Computed values

compound; symmetry; method; remark; CBM effective mass [mₑ]
Sr2TeH2; No. 139; DFT (PBEsol); doubtful; 0.37
Mg2TaN3; No. 12; optB88-vdW; -; 0.43